Simulation summary

compound  symmetry  lab value  method  remark  E_f [eV/atom]
trigonal C2HfNTi2  P3m1  -  HSE06  doubtful: it includes the strain energy of another functional's geometry  -1.3
In2Te  Cmcm  In2Te (orthorhombic, Pnnm): formation enthalpy = -79.9 kJ/mol (298 K)  LDA  doubtful: it includes the strain energy of another functional's geometry  -0.1
tetragonal Ir5TaW4  P4/mmm  -  PBEsol  -  -0.4
cubic Cr4CuSe8Zn  F-43m  -  PBEsol  -  -0.5